Calculated properties

hybrid DFT (HSE06) run on trigonal BiFeSbO6 in P312 finished: calculated VBM–CBM gap = 0.00 eV
hybrid DFT (HSE06) run on rhombohedral RbInAl2Cl8 in R-3 finished: calculated VBM–CBM gap = 5.10 eV
hybrid DFT (HSE06) run on orthorhombic YMgAlS4 in Imma finished: calculated VBM–CBM gap = 2.14 eV
hybrid DFT (HSE06) run on hexagonal Gd(CO3)F in P-62m finished: calculated VBM–CBM gap = 6.49 eV
hybrid DFT (HSE06) run on tetragonal RhPt6Ag in P4/mmm finished: calculated VBM–CBM gap = 0.00 eV
r²SCAN+U+rVV10 run on monoclinic CuFeI2Cl2 in C2 finished: calculated VBM–CBM gap = 0.83 eV
hybrid DFT (HSE06) run on monoclinic Tl2Sn3S6 in C2/m finished: calculated VBM–CBM gap = 0.00 eV
hybrid DFT (HSE06) run on monoclinic C4H4N8O2 in P2_1/c finished: calculated VBM–CBM gap = 3.31 eV